TiZrBa2O6 (Fm-3m), +1.5% (001) biaxial strain, out-of-plane dimension fixed / PBEsol / mean distance to the nearest neighbour 2.187 Å / shortest distance from Ti to its first shell of neighbours 1.974 Å / longest distance from Ti to its first shell of neighbours 2.011 Å